Computed values

Compound & Case & Method & E$_m$ for Mg vacancy migration (ML potential) [eV] & ML-potential V_Mg diffusion barrier E$_{mig}$ for transport in all three directions [eV] \\
\hline
L-FMg$_2$N & ion: Mg, by: vacancy & the learned potential PET-MAD (on structures that it relaxed and DFT didn't) & 0.56 & 1.93 \\